bare Cu(100), ordered monolayer of the carboxylic acid C9H18O2 (R-COOH → RCOO* + ½ H2, R = octyl), 5.26 molecules per nm², 2 per cell by rev-vdW-DF2 (remark: this kind of calculation missed its lab check; such changes were mostly too negative) => WF shift vs. uncoated substrate -0.82 eV
clean Ru(0001), ordered monolayer of the carboxylic acid C13H26O2 (R-COOH → RCOO* + ½ H2, R = dodecyl), packing density 3.97 molecules/nm², 1 per supercell by r2SCAN+rVV10 on rev-vdW-DF2 geometries (remark: this kind of calculation missed its lab check; such changes were mostly too negative) => WF shift vs. uncoated substrate -1.73 eV